Simulation summary

We ran HISS on substitutional In on an Hf site near the amorphous HfO2/amorphous In2O3 interface (a-HfO2 side of interface 1, 5.4 Å in, bonded to 7 O, EF = E_VBM of amorphous In2O3, against elemental tetragonal In and hcp Hf) (remark: one site in one model; a hybrid's energy for a metal is a doubtful reference; not checked against measurements) and found that its formation energy for a defect charge of 0 is 8.32 eV and its formation energy for a defect charge of -1 is 9.47 eV. When Li on Zn's site next to Sn on In's site in InGaZnO4 (space group P2/m) (with its cations ordered, on the In site with 6 O neighbours at a mean 2.19 Å, net spin 1 μB at charge +1 and 0 μB at charge 0, in a metastable form at charge +1) is calculated with HISS (remark: the pair isn't bound at some charges; from an extrapolated curve; such values missed their lab check), the relaxation energy in charge state +1, from the equilibrium geometry of charge state 0 is 1.18 eV and the S (q = +1, from the q = 0 geometry) is 34. When the etch step (*Ge)2GeBr2 → the surface without it + GeBr2(g) (GeBr2 leaving; once the site has reacted with 1 Br2) on Br-terminated Ge(100)-(2×1) (one Br per dimer atom) (computational cell spanning 1.28 nm² in the surface plane) is calculated with r²SCAN+rVV10 (remark: includes the strain of a crowded layer; one ligand starts as a bridge to another atom; other bonds change too), the zero point correction to the reaction barrier is -0.03 eV. We ran DFT-HSE06 on a Rh substitutional on Si in beta-silicon nitride (charge state +1) (remark: its small supercell probably lowers the symmetry) and found that its on-site spring constant k_min of rhodium in the most compliant direction is 19.4 eV/Å², its intermediate principal value of the onsite force-constant tensor Φii of the rhodium atom is 33.9 eV/Å² and its maximum principal value of the onsite force-constant tensor Φii of the rhodium atom is 45.5 eV/Å². When the recoil ejection of WH from the surface of clean W(110) + 14.2 H/nm² (single trajectory, E_recoil = 11.74 eV, whole-group kick of WH (shared ligands counted) outward along the normal, 10 W-W + 2 W-H + 2 H-W anchoring bonds, W depth 1.10 Å below the highest atom, 0.85 nm² cell at 0 K) is calculated with r²SCAN molecular dynamics, the ejection angle from the surface normal as the W clears the surface is 25 °, the kinetic energy of W parallel to the surface at the moment of escape is 0.15 eV, the slab kinetic energy as the W atom clears the surface is 0.84 eV and the max. displacement in the slab as the W gets clear is 0.38 angstrom. When Na in an interstitial position neighboring substitutional Zn in silicon (Si) (charge 0, spin 1/2, about Cs symmetry, nucleus: Si with 3 Si at 2.33 to 2.41 Å, 1 Zn at 2.71 Å and 1 Na at 2.77 Å, with the most spin) is calculated with PBEsol on HSE06 geometries (remark: probably depends on the cell's size), the net spin within the atom's Voronoi cell is 0.191 electrons. When fluorine substituting for oxygen in amorphous gallium zinc oxide with Ga:Zn = 1:2 (O site, d(O–Ga) = 1.89, 1.95 Å and d(O–Zn) = 2.09, 2.15 Å in the pristine structure) is calculated with HSE06 (relaxed in HSE06) (remark: a learned potential made the glass; not checked against measurements; one site in one model; may include the glass's own relaxation), the (-/+) transition level below the conduction band is -0.13 eV. When H2F3⁻-mediated Si–O bond scission in the SiO2 model cluster Si(OH)F2-OSi(OH)3 in water (3 additional explicit H₂O, etchant at 1 mol L⁻¹, associative reaction path) is calculated with ωB97M-V/C-PCM//B3LYP-D4 (remark: this method missed its lab check), the relative Gibbs energy of the pre-reactive complex (25 °C, separated reactants as zero) is 0.0 kJ/mol, the first transition-state free energy referenced to the reactants at infinite separation (silicon–fluorine bond formation, 25 °C) is 25.2 kJ/mol, the free energy of intermediate 1 (adduct) at 25 °C with respect to the separated reactants is 3.1 kJ/mol, the G_rel of the 2nd TS (H transfer, 25 °C, reference: reactants at infinite separation) is 8.8 kJ/mol, the free energy of intermediate 2 (an adduct) with respect to the isolated reactants at 25 °C is -6.6 kJ/mol and the Gibbs free energy change from the separate reactants to transition state 3 (forming the Si–F bond and transferring H) at 25 °C is 24.3 kJ/mol. We ran RPBE on Cr solute atom at the [1-10]-axis Σ3 symmetric tilt CSL boundary on the (112) plane of bcc Mo (A = 0.73 nm² per solute) (remark: only its sign in r2SCAN was checked against measurements) and found that its Δ(2γ_int) per solute atom in the Rice-Wang model, solute at its most stable site on either fracture surface (negative = embrittling) is 0.02 eV. We ran RPBE//rev-vdW-DF2 on the reaction Ti(N(CH3)2)3(Cp)* → Ti(CH3NCH2)(N(CH3)2)2(Cp)* + H* on Si-terminated C54-TiSi2(111) precovered with 17.6 Ti per nm² (1.82 nm² cell) (remark: the program warned about an electronic state) and found that its energy of the activated complex relative to the reactant in the gas phase is -0.33 eV. When a free-standing (001) film of 6 cation layers cut from antipolar orthorhombic (Pbca) ZrO2 (indexed on a 10.1 × 5.3 × 5.1 Å cell, bare, doped with 1 La for Zr and 1 interstitial H per 53 Å² cell, dopants in the outermost cation layer) is calculated with r²SCAN+rVV10 (remark: not checked against measurements; includes a lasting rearrangement of the host; the k-mesh can miss a band edge), the IP (surface near the dopants) is 6.61 eV, the energy from the valence band maximum to the vacuum level at the far face is 6.98 eV, the electron affinity (EA) at the face closest to the dopants is 2.73 eV, the electron affinity (EA) at the face farther from the dopants is 3.11 eV and the calculated bandgap (counting any surface states) is 3.88 eV. We ran DFT-r2SCAN on an O atom (bonded to 1 In, 1 Ga and 1 Zn; 3.17 Å from the defect) at an O vacancy holding one H (charge +1; as H on metal; the missing O was bonded to 2 In, 1 Ga and 1 Zn; nearest metals Ga at 1.6 Å, Zn at 2.1 Å, In at 2.4 Å, In at 2.5 Å and Ga at 3.2 Å) in amorphous In-Ga-Zn oxide (In:Ga:Zn = 4:1:1) (remark: not checked against measurements; a learned potential made the glass; without the cell's charged background, about 0.2 eV higher per unit of positive charge; with the core hole its sign may differ) and found that its ΔEB(O 1s, initial state) with respect to the pristine-film O average is -0.22 eV and its initial-state O 1s core-level binding energy shift relative to the same atom in the defect-free structure is -0.07 eV. We ran r²SCAN+rVV10//rev-vdW-DF2 on the reaction H2O2* → OOH* + H* on Rh(111) precovered with 1.9 (Cp) per nm² (1.57 nm² cell) (remark: the same calculation in rev-vdW-DF2 missed its lab check on clean surfaces' barriers; the slab's lower magnetic state isn't used; a reactant or product has no intact minimum; the clean surface's value is doubtful; the clean surface's cell may differ in width; further bonds break past the saddle) and found that its ETS(covered) − ETS(clean), both relative to the gas phase is 0.10 eV. We ran PBE0-D3(BJ)/SMD//B3LYP-D4 with no outer waters on the aqueous conversion of [Co(C10H12N2O8)]⁻ (octahedral, singlet, ligand bound by 2 amine N and 4 carboxyl O) to [Co(C10H12N2O8)(H2O)]⁻ (octahedral, singlet, ligand bound by 2 amine N and 3 carboxyl O) (balanced by liquid water; ligand, in any protonation state: ethylenediaminetetraacetate) (remark: not checked against measurements) and found that its standard Gibbs energy difference (products − reactants) at 25 °C is 29.0 kJ/mol. We ran G0W0@ωB97X-D3(BJ)//ωB97X-D3(BJ) on gaseous InMe3(SMe2) (name: (dimethyl sulfide)trimethylindium) (remark: not checked against measurements) and found that its EB of occupied level 14 (numbered from the HOMO, degenerate levels grouped) is 23.6 eV and its EB of occupied level 15 (numbered from the HOMO, degenerate levels grouped) is 25.8 eV. When In at the Σ5 (310)[001] symmetric tilt grain boundary in fcc Ir (substituting on the most open Ir site, one solute atom per 0.94 nm²) is calculated with DFT-r2SCAN (remark: this method missed its lab check), the segregation energy relative to a substitutional site in bulk Ir (negative = favorable segregation) is -1.15 eV. When CH3C(CH2)CH3* → CH3C(CH2)CH2* + H*, Al/Cu-terminated θ-CuAl2(101) is calculated with harmonic transition-state theory on rev-vdW-DF2 (remark: this method missed its lab check on barriers), the log10 of the rate constant of the forward reaction in s⁻¹ at 200 °C is 7.1, the log10 of the rate constant of the forward reaction in s⁻¹ at 300 °C is 8.0, the log10 of the rate constant of the forward reaction in s⁻¹ at 400 °C is 8.6 and the log10 of the reaction probability per incident gas molecule at 300 °C is -4.0. When the reaction ScCp3* → ScCp2* + (Cp)* on Al/Sc-terminated Al3Sc(111) precovered with 6.9 CH3 per nm² (2.03 nm² cell) is calculated with harmonic transition-state theory on RPBE//rev-vdW-DF2 (remark: the surface itself rearranges; the layer rearranges into a higher form than its reference, and a lower one may exist; only an estimate, as no saddle converged; may be too fast, as any rise to the separated fragments isn't counted; the reactant is unbound in this method, so this means little), the log10 of the rate constant of the forward reaction in s⁻¹ at 200 °C is -3.6, the log10 of the rate constant of the forward reaction in s⁻¹ at 300 °C is -1.0 and the log10 of the rate constant of the forward reaction in s⁻¹ at 400 °C is 0.9. We ran DFT-r2SCAN on a Zn atom (bonded to 5 O at 1.90 to 2.34 Å) in indium zinc oxide (amorphous, 1 In per 1 Zn) (melt-quench model no. 5, without defects) (remark: such values missed their lab check; a learned potential made the glass) and found that its ⁶⁷Zn quadrupolar coupling constant C_Q is 23.0 MHz and its asymmetry parameter η of the electric field gradient tensor is 0.66. We ran DFT-HSE06 on substitutional Si neighboring substitutional Mg in cubic diamond (carbon) (charge +1, spin 1/2, about Cs symmetry, nucleus: C with 3 C at 1.47 to 1.66 Å and 1 Mg at 1.82 Å, 2.97 Å from the atom with the most spin, mean of 2 alike) (remark: probably depends on the cell's size) and found that its A(¹³C) principal value (smallest in magnitude) is 1.96 MHz, its intermediate-magnitude principal value of the ¹³C hyperfine tensor is 2.13 MHz, its largest-magnitude principal value of the ¹³C hyperfine tensor is 19.6 MHz and its part of the ¹³C hyperfine constant a_iso due to core-electron spin polarization is -6.49 MHz. We ran DFT-r2SCAN on an O atom (neighbours In at 2.03 Å (which has 5 O), In at 2.03 Å (6 O), In at 2.12 Å (5 O); 3.04 Å from the defect) at interstitial H (charge -1; as H on metal; nearest metals In at 1.7 Å, Zn at 2.2 Å, Ga at 3.0 Å, In at 3.1 Å and In at 3.5 Å) in amorphous In-Ga-Zn-O (In:Ga:Zn = 10:1:1) (remark: not checked against measurements; a learned potential made the glass; usually not the lowest form at this charge; includes a lasting rearrangement of the glass; without the cell's charged background, about 0.2 eV higher per unit of positive charge; with the core hole its sign may differ) and found that its ΔEB(O 1s, initial state) with respect to the pristine-film O average is -0.54 eV and its initial-state O 1s core-level binding energy shift relative to the same atom in the defect-free structure is -0.40 eV. We ran DFT-HSE06 on a S substitutional on O in monoclinic zirconia (charge -1, spin 1/2, on the O site with 3 Zr at a mean 2.09 Å, about C1 symmetry, nucleus: Zr with 7 O at 2.06 to 2.30 Å, 5.63 Å from the atom with the most spin) (remark: hardly checked against measurements for such a metal; the orbital term is left out, and may be large; the isotropic part lacks core polarization) and found that its ⁹¹Zr anisotropic hyperfine coupling constant b (A∥ = a + 2b) is 0.30 MHz. When Ag in an interstitial position in galena (lead sulfide) is calculated with DFT-HSE06, the shortest Ag–S bond length, q = +1 is 2.61 angstrom. We ran binary-encounter-Bethe (BEB) theory on G0W0 levels//ωB97X-D3(BJ) on gaseous RhOI2 (name: diiodooxorhodium) (remark: not checked against measurements) and found that its electron-impact ionization rate constant (Maxwellian EEDF, Te = 2 eV) is 7.4e-16 m³/s, its electron-impact ionization rate constant (Maxwellian EEDF, Te = 3 eV) is 5.5e-15 m³/s, its electron-impact ionization rate constant (Maxwellian EEDF, Te = 5 eV) is 3.1e-14 m³/s and its electron-impact ionization rate constant (Maxwellian EEDF, Te = 10 eV) is 1.4e-13 m³/s. We ran PBEsol ΔSCF on r²SCAN+rVV10 geometries on a C atom (in C11H10Co2O5; bonded to 2 C and 2 Co) of the adsorbed product of the step CCTBA → CO* + C11H10Co2O5* (CCTBA dissociates at its Co-C bond) on pristine (0001) facet of α-phase Al2O3 (adsorption density 0.73 nm⁻²) (remark: not checked against measurements; the product may have lower forms) and found that its core-level C 1s binding-energy shift (relative to C bonded to 2 C and 2 Co in gaseous CCTBA) is -0.69 eV. When the reaction Si2H6* → 2 SiH3* on Si-terminated CoSi2(111) precovered with 3.4 (EtCp) per nm² (1.49 nm² of surface per periodic cell) is calculated with rev-vdW-DF2 (remark: this method missed its lab check on clean surfaces' barriers; the layer has a lower arrangement that the search missed; DFT didn't follow the whole path), the activation energy from the adsorbed reactant is 2.06 eV and the energy of the activated complex relative to the reactant in the gas phase is 1.69 eV. When the reaction Si-O + CH3OH → Si-OCH3 + H-O of one molecule with one Si-O bond in BPSG dielectric containing three boron and two phosphorus atoms per 14 silicon atoms (represented by Si28B6P4O75) (site selected as typical, Si–O distance 1.62 Å, first shell of 4 O for the attacked Si and 2 Si for the leaving O, Si–O–Si = 143°) is calculated with PBE0-D3(BJ) on r²SCAN+rVV10 geometries (remark: barely checked against measurements; the glass is a bond-switching model; probably about 0.2 eV too low, to judge by coupled cluster on molecules), the TS energy (relative to the isolated molecule and bare glass) is 1.64 eV and the ΔE‡ relative to the molecule's lowest minimum beside the bond is 1.51 eV. We ran DFT-r2SCAN on the recoil ejection of HfF from the surface of hydroxylated monoclinic HfO2(001), with 7.6 bridging OH per nm², then modified (OH replaced by F: 5.7 per nm²) (outward-normal kick to the whole HfF group incl. shared ligands, 4 Hf-O, 1 Hf-F and 1 F-Hf bonds to the surface, Hf 1.16 Å below the highest atom, 1.06 nm² cell, 0 K) (remark: on a coarse k-mesh that may miss the band edges) and found that its calculated band gap Eg of the slab prior to recoil is 4.85 eV. We ran DFT-r2SCAN on a free-standing (110) slab, 4.01 nm thick, of ruthenium aluminide (RuAl) (space group Pm-3m, #221) (19-layer slab at 300 K, current in the [001] direction, from site projections within atomic spheres) (remark: a slightly lower magnetic state may exist) and found that its layer-resolved ballistic conductance fraction (layer 1 from the top, mixed Al–Ru plane) is 6.3 %, its layer-resolved ballistic conductance fraction (layer 2 from the top, mixed Al–Ru plane) is 5.0 %, its layer-resolved ballistic conductance fraction (layer 3 from the top, mixed Al–Ru plane) is 4.7 %, its layer-resolved ballistic conductance fraction (layer 4 from the top, mixed Al–Ru plane) is 5.1 %, its layer-resolved ballistic conductance fraction (layer 5 from the top, mixed Al–Ru plane) is 5.2 % and its layer-resolved ballistic conductance fraction (layer 6 from the top, mixed Al–Ru plane) is 5.3 %. We ran BEEF-vdW on rev-vdW-DF2 geometries on an ordered monolayer of the thiol C12H26S (R-SH → RS* + ½ H2, R = dodecyl) on clean cobalt (0001) surface (3.81 × 10¹⁴ molecules/cm², 1 per cell) (remark: this kind of calculation missed its lab check; such changes were mostly too negative) and found that its work function difference (coated minus uncoated) is -1.62 eV. When an O atom (bonded to 3 In; 3.66 Å from the defect) at interstitial H (charge +1; as a hydroxyl; nearest metals In at 2.4 Å, In at 2.7 Å, In at 2.8 Å, In at 2.9 Å and In at 3.7 Å) in amorphous In2O3 is calculated with DFT-r2SCAN (remark: not checked against measurements; a learned potential made the glass; without the cell's charged background, about 0.2 eV higher per unit of positive charge; with the core hole its sign may differ), the ΔEB(O 1s, initial state) with respect to the pristine-film O average is -0.69 eV and the initial-state O 1s core-level binding energy shift relative to the same atom in the defect-free structure is 0.02 eV. We ran DFT (LDA) on tetragonal Hf0.5Zr0.5O2:Mg,W (P42/nmc, 3.12% Mg and 3.12% W relative to all cations) (fully relaxed, single Hf15Zr15MgWO64 SQS) (remark: the same calculation in r2SCAN+rVV10 missed its lab check) and found that its total energy difference with respect to the polar Pca2_1 polymorph is 31.0 meV per formula unit.